Calculated properties

- AlIn2As3 (space group Cm, monoclinic), Cm atomic arrangement: GGA-PBE crystallographic density D_x 4.863 g cm⁻³, average distance from each atom to its closest neighbor 2.557 Å, unit-cell edge length a 7.382 Å, unit cell dimension b 12.79 Å, c lattice constant 7.385 Å, conventional-cell β 109.4 degrees
- Bi2RuFeO6 (space group R3): GGA-PBE atomic volume 12.8 A^3/atom
- Ba2MgTeO6 (space group Fm-3m, cubic): GGA-PBEsol average electron effective mass 0.34 m0
- Cs4PCl (space group P-6m2): PET-MAD-S 1.6 (machine-learned potential) C44 8.09 GPa, Poisson's ratio (Voigt–Reuss–Hill average) 0.314, isotropic aggregate V_P 2.238 km s⁻¹, polycrystalline shear wave velocity 1.164 km s⁻¹, Debye temperature derived from elastic moduli 113.2 K
- Mo3NbS3Se2Te3 (space group Pm, monoclinic), +2.25% [100] uniaxial strain: PBE+D3(BJ) unit-cell edge length a 5.898 Å, unit cell dimension b 3.256 Å, c lattice constant 13.10 Å, crystallographic density D_x 6.724 g cm⁻³, average distance from each atom to its closest neighbor 2.516 Å, shortest Se–X distance (X in the first shell) 2.522 Å
- Ni2AuSn (space group Pm-3m): MACE-MPA-0 (machine-learned potential) atomic volume 14.9 A^3/atom
- MnKH3 (space group Pm-3m, cubic): LDA (VWN) magnetic moment 0.77 μB/atom
- SnPbS2 (space group R-3m, rhombohedral): GGA-PBE atomic volume 25.9 A^3/atom
- ZnCdGe2O6 (space group R3, rhombohedral): WC (remark: doubtful) directional harmonic mean hole mass ⟨1/m_h*⟩⁻¹ 2.366 m0
- FeB-type titanium monosilicide, -1.5% [010] uniaxial strain: GGA-PBE maximum distance from Ti to its first-shell neighbors 2.787 Å, average Poisson strain 0.458 %
- Sn2Ge3Se5 (space group C2/m), -1% biaxial strain in the (001) plane: GGA-PBEsol atomic volume 23.0 A^3/atom
- AlIn2P2As (space group P3m1, trigonal), under biaxial strain of +1.5% in the (0001) plane: SevenNet-0 (machine-learned potential) atomic volume 25.9 A^3/atom